W (110), bare, reaction Hf(OtBu)4 → C16H35HfO4* + H* (by C-H scission; Hf(OtBu)4 = tetrakis(tert-butoxo)hafnium) at a full inhibitor layer of butylphosphonic acid (bound by BuPO3H2 → PC4H10O3* + ½ H2; 5.4 per nm²), cell footprint 1.48 nm², gas pressure set to 10 Pa | transition-state theory on rev-vdW-DF2//r²SCAN+rVV10 (remark: not checked against measurements; a surface atom is drawn up, over an unknown barrier; from a constrained structure, not a true saddle; with estimated vibrations) | decadic logarithm of the rate coefficient in s⁻¹ for reaction out of the adsorbed state at 250 °C: -67.8
amorphous SiO2 surface bearing 4.1 OH groups per nm², reaction O-H* + HfCpCl3 → O-Hf(C5H5)Cl2* + HCl (HfCpCl3 = trichloro(cyclopentadienyl)hafnium) at a full inhibitor layer of (dimethylamino)trimethylsilane (bound by SiMe3(NMe2) + H* → SiC3H9* + C2H7N; 2.8 per nm²), cell footprint 1.45 nm², gas pressure set to 10 Pa | transition-state theory on ωB97M-V//r²SCAN+rVV10 (remark: not checked against measurements; one patch of a glass that a learned potential made; the slab has a lower form; with estimated vibrations) | decadic logarithm of the rate coefficient in s⁻¹ for reaction out of the adsorbed state at 250 °C: -7.2
amorphous HfO2 surface bearing 6.7 OH groups per nm², reaction [C4H9O3P]H* + HfCl4 → [C4H9O3P]HfCl3* + HCl at a full inhibitor layer of butylphosphonic acid (bound by BuPO3H2 + OH* → PC4H10O3* + H2O; 3.3 per nm²), less one molecule per cell,, cell footprint 1.19 nm², gas pressure set to 10 Pa | transition-state theory on optB88-vdW//r²SCAN+rVV10 (remark: not checked against measurements; one patch of a glass that a learned potential made; the reference layer relaxed to a lower form; with estimated vibrations) | decadic logarithm of the rate coefficient in s⁻¹ for reaction out of the adsorbed state at 250 °C: 4.2
bare Mo(110), reaction [C5H7O2]* + MoOF4 → F* + [C5H7O2]MoOF3* at a full inhibitor layer of acetylacetone (enol) (bound by Hacac → C5H7O2* + ½ H2; 3.3 per nm²), 1.54 nm² cell, gas at 10 Pa | transition-state theory on rev-vdW-DF2//r²SCAN+rVV10 (remark: not checked against measurements; each molecule is taken to wait as the bound ion; from a constrained structure, not a true saddle; the adsorbed precursor is ionized, so this holds only at about one per cell; with estimated vibrations) | decadic logarithm of the rate coefficient in s⁻¹ for reaction out of the adsorbed state at 400 °C: 2.3
NH2/NH-terminated amorphous Si3N4 (4.3 NH2/nm², 4.3 NH/nm²), reaction N-H* + SiH3(NiPr2) → N-SiH2(NiPr2)* + H2 (SiH3(NiPr2) = (diisopropylamino)silane), cell footprint 1.16 nm², gas pressure set to 10 Pa | transition-state theory on ωB97M-V//r²SCAN+rVV10 (remark: r2SCAN+rVV10 missed its lab check on sticking probabilities; a lower path may exist; its edge-sharing tetrahedra may be unusually reactive; one patch of a glass that a learned potential made; the slab has a lower form; with estimated vibrations) | decadic logarithm of the rate coefficient in s⁻¹ for reaction out of the adsorbed state at 250 °C: -3.2
OH-covered Cu2O(100) (5.6 bridging OH per nm²), a model for native Cu oxide, reaction Ru(tmm)(CO)3 → Ru(tmm)(CO)2* + CO (Ru(tmm)(CO)3 = tricarbonyl(trimethylenemethane)ruthenium) at a full inhibitor layer of acetic acid (bound by AcOH + OH* → C2H3O2* + H2O; 5.6 per nm²), cell footprint 1.43 nm², gas pressure set to 10 Pa | transition-state theory on HSE06-D3(BJ)//r²SCAN+rVV10 (remark: not checked against measurements; a surface atom is drawn up, over an unknown barrier; from a constrained structure, not a true saddle; its electronic state is in doubt; with estimated vibrations) | decadic logarithm of the rate coefficient in s⁻¹ for reaction out of the adsorbed state at 250 °C: -43.6
amorphous Al2O3 surface bearing 7.2 OH groups per nm², reaction O-H* + Mo(NtBu)2(NMe2)2 → O-Mo(NtBu)2(NMe2)* + HNMe2 (Mo(NtBu)2(NMe2)2 = bis(tert-butylimido)bis(dimethylamido)molybdenum) at a full inhibitor layer of (dimethylamino)trimethylsilane (bound by SiMe3(NMe2) + H* → SiC3H9* + C2H7N; 2.7 per nm²), cell footprint 1.11 nm², gas pressure set to 10 Pa | transition-state theory on HSE06-D3(BJ)//r²SCAN+rVV10 (remark: not checked against measurements; crowded by its periodic images; one patch of a glass that a learned potential made; the slab has a lower form; with estimated vibrations) | decadic logarithm of the rate coefficient in s⁻¹ for reaction out of the adsorbed state at 250 °C: -19.8
Ru (0001), bare, reaction HfCp(NMe2)3 → Hf(C5H5)(NMe2)2* + NMe2* (HfCp(NMe2)3 = (cyclopentadienyl)tris(dimethylamido)hafnium) at a full inhibitor layer of trimethylamine (bound by NMe3 → C3H8N* + ½ H2; 3.2 per nm²), cell footprint 1.57 nm², gas pressure set to 10 Pa | transition-state theory on rev-vdW-DF2//r²SCAN+rVV10 (remark: not checked against measurements; from a constrained structure, not a true saddle; the inhibitors move aside, over an unknown barrier; with estimated vibrations) | decadic logarithm of the rate coefficient in s⁻¹ for reaction out of the adsorbed state at 250 °C: -16.2
bare Cu(111), reaction AlHMe2 → AlHMe* + Me* (AlHMe2 = hydridodimethylaluminium), 0.88 nm² cell, gas at 10 Pa | transition-state theory on optB88-vdW//r²SCAN+rVV10 (remark: r2SCAN+rVV10 missed its lab check on sticking probabilities; with estimated vibrations) | decadic logarithm of the rate coefficient in s⁻¹ for reaction out of the adsorbed state at 250 °C: 7.2
bare C54-phase TiSi2(001), reaction [C6H6N]* + Ru(tmm)(CO)3 → [C6H6N]Ru(tmm)(CO)2* + CO (Ru(tmm)(CO)3 = tricarbonyl(trimethylenemethane)ruthenium) at a full inhibitor layer of aniline (bound by aniline → C6H6N* + H*; 4.5 per nm²), less one molecule per cell,, cell footprint 1.57 nm², gas pressure set to 10 Pa | transition-state theory on optB88-vdW//r²SCAN+rVV10 (remark: not checked against measurements; from a constrained structure, not a true saddle; the slab has a lower form; with estimated vibrations) | decadic logarithm of the rate coefficient in s⁻¹ for reaction out of the adsorbed state at 250 °C: -20.0
hydroxylated ZrO2(-111) in the monoclinic phase, with 4.5 bridging OH/nm², reaction O-[C4H12NSi]* + HfCl4 → O-HfCl3* + [C4H12NSi]Cl* at a full inhibitor layer of bis(dimethylamino)dimethylsilane (bound by SiMe2(NMe2)2 + H* → SiC4H12N* + C2H7N; 2.3 per nm²), less one molecule per cell,, cell footprint 1.33 nm², gas pressure set to 10 Pa | transition-state theory on HSE06-D3(BJ)//r²SCAN+rVV10 (remark: not checked against measurements; with estimated vibrations) | decadic logarithm of the rate coefficient in s⁻¹ for reaction out of the adsorbed state at 250 °C: -11.5
a-MoO3 surface (4.1 OH nm⁻²) representing the native oxide of molybdenum, reaction [C4H9O3P]H* + HfCl4 → [C4H9O3P]HfCl3* + HCl at a full inhibitor layer of butylphosphonic acid (bound by BuPO3H2 + OH* → PC4H10O3* + H2O; 3.4 per nm²), less one molecule per cell,, cell footprint 1.46 nm², gas pressure set to 10 Pa | transition-state theory on HSE06-D3(BJ)//r²SCAN+rVV10 (remark: not checked against measurements; a structure isn't fully relaxed; from a constrained structure, not a true saddle; one patch of a glass that a learned potential made; the reference layer relaxed to a lower form; with estimated vibrations) | decadic logarithm of the rate coefficient in s⁻¹ for reaction out of the adsorbed state at 250 °C: 8.9
clean TiN(100), reaction Ru(tmm)(CO)3 → Ru(tmm)(CO)2* + CO* (Ru(tmm)(CO)3 = tricarbonyl(trimethylenemethane)ruthenium) at a full inhibitor layer of thiophene (bound by thiophene → C4H3S* + ½ H2; 3.9 per nm²), cell footprint 1.78 nm², gas pressure set to 10 Pa | transition-state theory on rev-vdW-DF2//r²SCAN+rVV10 (remark: not checked against measurements; from a constrained structure, not a true saddle; its electronic state is in doubt; the top may be a constrained point on the way into the layer; with estimated vibrations) | decadic logarithm of the rate coefficient in s⁻¹ for reaction out of the adsorbed state at 250 °C: -5.3